{"compound": "HfO2/SiO2 (both amorphous) between (001)-oriented TiN electrodes with O added at an areal density of 1.7 nm⁻²", "system": "interstitial F (1.8 Å into the amorphous HfO2 from the electrode's outer plane; nearest its centre are F at 0.0 Å, Ti at 2.0 Å and Hf at 2.1 Å) in a stack", "method": "PBEsol on r2SCAN geometries", "remark": "atoms' shifts narrowly missed their lab check; one small model of the interface; includes a wider rearrangement of the stack", "initial-state Ti 2p binding-energy shift caused by the defect (one atom 2.0 Å from the defect's centre) [eV]": 0.14, "initial-state Hf 4f binding-energy shift caused by the defect (one atom 2.1 Å from the defect's centre) [eV]": 0.36, "initial-state O 1s binding-energy shift caused by the defect (one atom 2.3 Å from the defect's centre) [eV]": -0.44, "initial-state N 1s binding-energy shift caused by the defect (one atom 2.6 Å from the defect's centre) [eV]": -0.20, "initial-state O 1s binding-energy shift caused by the defect (one atom 2.7 Å from the defect's centre) [eV]": -0.31, "initial-state N 1s binding-energy shift caused by the defect (one atom 2.7 Å from the defect's centre) [eV]": -0.14}